DFT results

Within HSE12s, CrNiP (Pnma) (remark: not the ground state) is found to have a computed band gap of 0.0 eV.

Na₂Li₂V₄SeS₇ (Cm) was studied in HSE12, where its computed band gap equals 0.7 eV.